Calculated properties

According to r2SCAN+rVV10//rev-vdW-DF2, the reaction IrCp(CO)2(g) + 29/4 O2(g) → Ir(s) + 7 CO2(g) + 5/2 H2O(g) (remark: this method missed its lab check, putting depositions too far uphill) has an electronic reaction energy of -31.37 eV, a reaction free energy with each gas at 1 bar (200 °C) of -31.60 eV, a reaction free energy with each gas at 1 bar (300 °C) of -31.70 eV and a reaction free energy with each gas at 1 bar (400 °C) of -31.80 eV. According to r2SCAN+rVV10//rev-vdW-DF2, the reaction Rh(acac)(cod)(g) + 23/4 HCHO(g) → Rh(s) + 27/4 CH2CO(g) + CO(g) + 17/4 CH4(g) (acac: acetylacetonate, cod: 1,5-cyclooctadiene) (remark: this method missed its lab check, putting depositions too far uphill) has an electronic reaction energy of 1.86 eV, a reaction free energy with each gas at 1 bar (200 °C) of -3.03 eV, a reaction free energy with each gas at 1 bar (300 °C) of -3.95 eV and a reaction free energy with each gas at 1 bar (400 °C) of -4.85 eV. At the r2SCAN+rVV10//rev-vdW-DF2 level, the reaction Mo((CH3)3CN)2(N(CH3)2)2(g) + 8 SiHCl3(g) → MoSi2(s) + 6 SiCl4(g) + 2 CH3C(CH2)CH3(g) + 2 CH3NCH2(g) + 6 H2(g) + N2(g) (remark: this method missed its lab check, putting depositions too far uphill) shows an electronic reaction energy of 2.89 eV, a reaction free energy with each gas at 1 bar (200 °C) of -2.63 eV, a reaction free energy with each gas at 1 bar (300 °C) of -3.59 eV and a reaction free energy with each gas at 1 bar (400 °C) of -4.56 eV. According to optB88-vdW//rev-vdW-DF2, the reaction Ni(CH2CHCH2)Cp(g) + 3 AlH3(N(CH3)3)(g) → NiAl3(s) + 3/2 CpH(g) + 3 N(CH3)3(g) + 4 H2(g) + 1/2 CH4(g) (remark: this method missed its lab check, putting depositions too far uphill) has an electronic reaction energy of -1.89 eV, a reaction free energy with each gas at 1 bar (200 °C) of -4.87 eV, a reaction free energy with each gas at 1 bar (300 °C) of -5.46 eV and a reaction free energy with each gas at 1 bar (400 °C) of -6.05 eV. According to rev-vdW-DF2, the reaction MoCp(CO)2(NO)(g) + 17/18 O3(g) → Mo(s) + 5/6 CpH(g) + 2 CO2(g) + 5/6 CO(g) + NO(g) (remark: this method missed its lab check, putting depositions too far uphill) has an electronic reaction energy of -4.41 eV, a reaction free energy with each gas at 1 bar (200 °C) of -6.28 eV, a reaction free energy with each gas at 1 bar (300 °C) of -6.65 eV and a reaction free energy with each gas at 1 bar (400 °C) of -7.02 eV. At the rev-vdW-DF2 level, the reaction 1/2 [RuF5]2(g) + 5/8 Si2H6(g) → Ru(s) + 5/4 SiF4(g) + 15/8 H2(g) (remark: this method missed its lab check, putting depositions too far uphill) shows an electronic reaction energy of -9.98 eV, a reaction free energy with each gas at 1 bar (200 °C) of -11.07 eV, a reaction free energy with each gas at 1 bar (300 °C) of -11.28 eV and a reaction free energy with each gas at 1 bar (400 °C) of -11.49 eV. According to rev-vdW-DF2, the reaction 3/2 [RhCl3]2(g) + 17/6 Si3H8(g) → Rh3Si4(s) + 9/2 SiCl2(g) + 34/3 H2(g) (remark: this method missed its lab check, putting depositions too far uphill) has an electronic reaction energy of -12.09 eV, a reaction free energy with each gas at 1 bar (200 °C) of -18.73 eV, a reaction free energy with each gas at 1 bar (300 °C) of -19.96 eV and a reaction free energy with each gas at 1 bar (400 °C) of -21.19 eV. According to r2SCAN+rVV10//rev-vdW-DF2, the reaction Co(iPr-amd)2(g) + Al(C2H5)3(g) → CoAl(s) + 2 CH3CN(g) + 8 C2H4(g) + 2 HCN(g) + 9/2 H2(g) (iPr-amd: N,N'-diisopropylacetamidinate) (remark: this method missed its lab check, putting depositions too far uphill) has an electronic reaction energy of 13.24 eV, a reaction free energy with each gas at 1 bar (200 °C) of 1.16 eV, a reaction free energy with each gas at 1 bar (300 °C) of -0.98 eV and a reaction free energy with each gas at 1 bar (400 °C) of -3.10 eV. According to r2SCAN+rVV10//rev-vdW-DF2, the reaction 5/3 WSi2(s) + W(CH3)6(g) → 10/3 SiC(s) + 8/3 WC(s) + 9 H2(g) (remark: this method missed its lab check, putting depositions too far uphill) has an electronic reaction energy of -2.10 eV, a reaction free energy with each gas at 1 bar (200 °C) of -7.76 eV, a reaction free energy with each gas at 1 bar (300 °C) of -8.59 eV and a reaction free energy with each gas at 1 bar (400 °C) of -9.43 eV. According to r2SCAN+rVV10//rev-vdW-DF2, the reaction 3 Ir(CH2CHCH2)3(g) + 5/3 Si3H8(g) → Ir3Si5(s) + 9 CH3CHCH2(g) + 13/6 H2(g) (remark: this method missed its lab check, putting depositions too far uphill) has an electronic reaction energy of -13.43 eV, a reaction free energy with each gas at 1 bar (200 °C) of -17.81 eV, a reaction free energy with each gas at 1 bar (300 °C) of -18.80 eV and a reaction free energy with each gas at 1 bar (400 °C) of -19.76 eV. At the rev-vdW-DF2 level, the reaction Ni(dmap)2(g) + 2 SiH4(g) → NiSi2(s) + CH3N(CH3)CH2C(CH3)O(g) + CH3CHCH2(g) + CH3NCH2(g) + 4 H2(g) + H2O(g) (dmap: 1-dimethylamino-2-propoxide) (remark: this method missed its lab check, putting depositions too far uphill) shows an electronic reaction energy of 0.11 eV, a reaction free energy with each gas at 1 bar (200 °C) of -4.09 eV, a reaction free energy with each gas at 1 bar (300 °C) of -4.87 eV and a reaction free energy with each gas at 1 bar (400 °C) of -5.67 eV. According to rev-vdW-DF2, the reaction Sc(Me-amd)3(g) + 3 Al(CH3CH(CH2)CH3)3(g) → Al3Sc(s) + 9/2 CH3CH(CH3)CH3(g) + 9/2 CH3C(CH2)CH3(g) + 3 CH3CHNCH3(g) + 3 HCN(g) + 3/2 H2(g) (Me-amd: N,N'-dimethylacetamidinate) (remark: this method missed its lab check, putting depositions too far uphill) has an electronic reaction energy of 8.06 eV, a reaction free energy with each gas at 1 bar (200 °C) of -1.74 eV, a reaction free energy with each gas at 1 bar (300 °C) of -3.57 eV and a reaction free energy with each gas at 1 bar (400 °C) of -5.39 eV.